{"formula": "C6 Ge1 Mo4 Si1 Zr4", "sg": "P-6m2, #187", "xc": "r²SCAN", "formation enthalpy [eV per atom]": -0.56}